Calculated properties

Ca₈SnBi₅ (space group I-4) was studied in r2SCAN+rVV10, where its DOS at EF with SOC equals 0.49 per eV per atom.
RaSrMgWO6 (space group F-43m) was studied in HSE06, where its theoretical smallest valence-to-conduction band separation at the same k-point equals 4.39 eV, its theoretical E_gap with SO coupling equals 4.33 eV and its theoretical smallest same-k valence-to-conduction gap with SOC equals 4.38 eV.
Within r2SCAN with spin–orbit coupling, Li2BeCl4 (space group I-42m) is found to have a valence-band spin-splitting energy of 7 meV and a magnitude of the conduction-band spin splitting of 0.00 meV.
Within r2SCAN shifted to the HSE06 gap, InWO₄Cl (space group C2/m) is found to have a refractive index nb at 589 nm of 1.80, a refractive index n at 14° from [100] (λ = 589 nm) of 1.82 and a n(589 nm) at 43° from c of 1.84.
Within r2SCAN, LiLa₂PtO₆ (space group P2₁/c) is found to have a DOS at EF with SOC of 0.32 per eV per atom and a binding energy per atom relative to free atoms (SOC included) of 5.63 eV atom⁻¹.
Within r2SCAN+rVV10, Sr2PaNpS6 (space group P21/c) is found to have a net magnetization of 0.18 T.
Within r2SCAN, YPt₉Al₂ (space group P4/mmm) is found to have an average interband ε₂ between 800 and 2500 nm of 36.
AgWCl₆ (space group P-1) was studied in r2SCAN+U+rVV10, where its size of the spin moment per tungsten atom with spin-orbit interaction included equals 0.63 μ_B and its net spin moment μS from a spin-orbit calculation equals 0.96 μB per formula unit.
LaY₂PuS₄ (space group P2/m) was studied in r2SCAN, where its band center ε_5f − EF of occupied Pu states equals -0.89 eV, its occupation n_3p per S atom equals 4.5 and its band center ε_3p − EF of occupied S states equals -5.11 eV.
NaLaP2Se6 (space group P-1) was studied in r2SCAN+rVV10, where its magnitude of CQ(La) equals 15.4 MHz and its highest-frequency La NQR line equals 3.04 MHz.
Within r2SCAN, K₃AgMo₂O₈ (space group P-3m1) is found to have a mean atoms-in-molecules (AIM) charge on K of 0.88 e, a mean atoms-in-molecules (AIM) charge on Ag of 0.77 e, a mean atoms-in-molecules (AIM) charge on Mo of 2.65 e and a mean atoms-in-molecules (AIM) charge on O of -1.09 e.
Within r2SCAN, VFe₄Pd (space group F-43m) is found to have a m(V) of -2.34 μ_B, a m(Fe) of 2.73 μ_B and a m(Pd) of 0.26 μ_B.
Within r2SCAN, Cs₃Rb₂PuO₆ (space group C2/m) is found to have a theoretical E_gap of 2.29 eV.
Rb₃CuPd₂F₉ (space group C2/m) was studied in r2SCAN, where its formation enthalpy equals -2.21 eV atom⁻¹.
Within r2SCAN, NbPd₄Au (space group C2/m) is found to have an intraband plasma frequency of 3.68 eV, a r.m.s. Fermi speed of 3.25 ×10⁵ m/s, a resistivity–mean free path product (ρλ) of 13.1 ×10⁻¹⁶ Ω m², a lowest free-carrier plasma energy of 3.38 eV, a highest plasma frequency ωp in any direction of 4.19 eV and a ρ × λ (best axis) of 10.2 ×10⁻¹⁶ Ω m².
Within r2SCAN+U, Sr₂Mn₂SnO₈ (space group C2/m) is found to have a mh* (∥ b) of 2.0 m0, a hole effective mass along [100] of 7.4 m0 and a hole effective mass perpendicular to the ab plane of 13 m0.